First-principles data

Task: estimate the r²SCAN+rVV10 result for SrCuPH (P4/nmm, tetragonal).
Answer: ΔR between polarizations at 1064 nm 79 points